First-principles data

When a neutral vacancy on the C sublattice (V_C) (next to 3 Nb and 3 Ti) in NbTi₂C₃ in P3̄m1 (24 atoms/cell) is calculated with r²SCAN+D3(BJ), the DOS near E_F (about ±0.4 eV) is 0.262 states/eV per atom.
When Y₃HfNi₈ in R3m is calculated with DFT (r2SCAN), the DOS near E_F (about ±0.4 eV) is 0.650 states/eV per atom.
When CaAu2Ge2 in I4/mmm is calculated with hybrid DFT (HSE06), the DOS near E_F (about ±0.4 eV) is 0.260 states/eV per atom.
When Pt₅AgZn₆ in Cmmm is calculated with WC, the DOS near E_F (about ±0.4 eV) is 0.229 states/eV per atom.
We ran TM on neutral antisite Re on the Al sublattice (Re_Al) (site 5 of 6) in Re₄Al₁₁ in P1̄ (30 atoms/cell) and found that its DOS near E_F (about ±0.4 eV) is 0.287 states/eV per atom.
We ran hybrid DFT (HSE06) on Ti₅NbCN₅ in P3m1 and found that its DOS near E_F (about ±0.4 eV) is 0.293 states/eV per atom.
We ran DFT-PBEsol on a Li-on-Pt substitution (Li_Pt) in a sheet of PtTeSe₄ (25% Li doping) and found that its DOS near E_F (about ±0.4 eV) is 0.422 states/eV per atom.
We ran DFT (r2SCAN) on MgNiSi in Pnma and found that its DOS near E_F (about ±0.4 eV) is 0.348 states/eV per atom.
We ran r²SCAN+rVV10 on D022 TaAl3 in I4/mmm and found that its DOS near E_F (about ±0.4 eV) is 0.163 states/eV per atom.
We ran DFT (r2SCAN) on a Cr-on-Mo substitution (Cr_Mo) (next to 6 Mo, 4 Nb and 4 Ti) in Ti₂NbMo₃ in C2 (1 out of 12) and found that its DOS near E_F (about ±0.4 eV) is 0.902 states/eV per atom.
When ScZrCo₂ in Fm3̄m is calculated with DFT-PBEsol (remark: doubtful), the DOS near E_F (about ±0.4 eV) is 0.719 states/eV per atom and the maximum atom-resolved spin moment is 0.683 μ_B.
When a Ga-on-Al substitution (Ga_Al) (site 2 of 5) in La₂AuAl₇ in P4mm (1 out of 28) is calculated with HSEsol, the DOS near E_F (about ±0.4 eV) is 0.299 states/eV per atom.
We ran TPSS on alpha-MoB2 in P6/mmm and found that its DOS near E_F (about ±0.4 eV) is 0.500 states/eV per atom.
We ran DFT-PBEsol on Nb2C in Pnma and found that its DOS near E_F (about ±0.4 eV) is 0.477 states/eV per atom.
When NbW₃CoNi₃Ge₄ in Pm is calculated with DFT (LDA), the DOS near E_F (about ±0.4 eV) is 0.560 states/eV per atom.
We ran rMS-RPBEl on an In-on-Au substitution (In_Au) in NbAu₂ in P6/mmm (1 out of 18) and found that its DOS near E_F (about ±0.4 eV) is 0.533 states/eV per atom.
When HfPd₂Ag in P4/mmm is calculated with hybrid DFT (HSE06), the DOS near E_F (about ±0.4 eV) is 0.275 states/eV per atom.
We ran optB86b-vdW on Ti₂V₂GeSi in P4mm and found that its DOS near E_F (about ±0.4 eV) is 0.610 states/eV per atom.
We ran hybrid DFT (HSE06) on neutral antisite C on the Si sublattice (C_Si) (site 2 of 2) in NbSi₄C₅ in I4̄m2 (50 atoms/cell) and found that its DOS near E_F (about ±0.4 eV) is 0.177 states/eV per atom.
When Ag₁₇PdZn₂Al₄ in I4mm is calculated with DFT (r2SCAN), the DOS near E_F (about ±0.4 eV) is 0.297 states/eV per atom.
When a Cd-on-Al substitution (Cd_Al) (next to 8 Al, 2 Cu and 2 Ti) in TiAgCuAl₉ in P4mm (1 out of 36) is calculated with hybrid DFT (HSE06), the DOS near E_F (about ±0.4 eV) is 0.309 states/eV per atom.
When Zr₄GaGeC₂ in P6̄m2 is calculated with hybrid DFT (HSE06), the DOS near E_F (about ±0.4 eV) is 0.273 states/eV per atom.
When a Si-on-In substitution (Si_In) (13-fold site) in In₈GaSn₆ in R3̄ (1 out of 16) is calculated with DFT (r2SCAN), the DOS near E_F (about ±0.4 eV) is 0.448 states/eV per atom.
We ran rev-vdW-DF2 on MgScMoO₄ in Imma and found that its DOS near E_F (about ±0.4 eV) is 0.380 states/eV per atom.
When IrCo2Ag in R-3m is calculated with MS-B86bl, the DOS near E_F (about ±0.4 eV) is 0.906 states/eV per atom, the spin polarization near the Fermi level is -42.49 % and the maximum atom-resolved spin moment is 1.866 μ_B.
When Hf substituting for Ca in SrCa2Pt9 in C2/m (1 in 6) is calculated with hybrid DFT (HSE06), the DOS near E_F (about ±0.4 eV) is 0.451 states/eV per atom.
We ran DFT-PBEsol on Y₃Ni₂Ag₃ in P6̄2m and found that its DOS near E_F (about ±0.4 eV) is 0.632 states/eV per atom.
We ran revTPSS on a Zr-on-Au substitution (Zr_Au) in A15 Nb₃Au (25% Zr doping) and found that its DOS near E_F (about ±0.4 eV) is 1.077 states/eV per atom.
When a Pd-on-Cu substitution (Pd_Cu) (site 2 of 2) in La₂Cu₃Ga in Fmmm (8.33% Pd doping) is calculated with rev-vdW-DF2, the DOS near E_F (about ±0.4 eV) is 0.811 states/eV per atom.
We ran GFN1-xTB (tight binding) on a Ca-on-Ti substitution (Ca_Ti) in NiAs-type TiSe (1 out of 18) and found that its DOS near E_F (about ±0.4 eV) is 3.676 states/eV per atom.
When CrIn₂Se₂S₂ in Imma is calculated with DFT (r2SCAN), the DOS near E_F (about ±0.4 eV) is 0.288 states/eV per atom, the spin polarization near the Fermi level is 36.59 %, the maximum atom-resolved spin moment is 3.380 μ_B and the enthalpy of mixing ΔH_mix from the Imma end members CrIn₂Se₄ and CrIn₂S₄ is 1.732 meV atom⁻¹.
When a Bi-on-Se substitution (Bi_Se) (next to 1 Sn and 2 Ta) in VSn₂TaSe₈ in P2/m (1 out of 16) is calculated with r²SCAN+D3(BJ)-ATM, the DOS near E_F (about ±0.4 eV) is 0.308 states/eV per atom, the spin polarization near the Fermi level is 33.53 %, the total magnetic moment per cell is 3.706 μ_B and the maximum atom-resolved spin moment is 1.678 μ_B.